Simulation summary

oxygen vacancy (V_O) close to the interface between amorphous La₂O₃ and amorphous HfO₂, d = 0.5 Å from interface 1 into a-La₂O₃, first shell 1 Hf / 3 La
functional: DFT-HSE06
remark: one site in one model
net spin moment (charge state -1): 1 μB
shortest distance across the vacancy, La-La (charge state -1): 3.36 Å
largest Hirshfeld spin of one atom, on Hf (charge state -1): 0.21 μB

In_i near the a-Al₂O₃/a-InGaZn₄O₇ interface, interface 2, 1.6 Å into a-InGaZn₄O₇, charge +3: bonded to 5 O, charge +1: bonded to 4 O + 1 Zn
functional: DFT-HSE06
remark: one site in one model; the defect moves or rebonds away from this site
net spin moment (charge state +1): 0.00 μB
length of the In atom's shortest bond, to O (charge state +1): 2.119 Å
intrinsic atomic orbital (IAO) charge of the In atom (charge state +1): 0.55 e

Si dangling bond with N, N, O back bonds plus an extra NH₂, near the interface of Si₂N₂O and Si(001), 3.4 Å deep in a-Si₂N₂O, measured from interface 2
functional: DFT-HSE06
remark: one site in one model; the passivant also bonds to other atoms
net spin moment (charge state 0): 0.00 μB

C vacancy with 2 N in place of 2 Si beside it near the interface of SiO2 on the polar faces of 4H-SiC, 3.8 Å inside 4H-SiC from interface 1, SiO₂/4H-SiC on the (0001) Si face
functional: DFT-HSE06
remark: one site in one model; the defect moves or rebonds away from this site
net spin moment (charge state -3): 1 μB
largest Hirshfeld spin of one atom, on C (charge state -3): 0.47 μB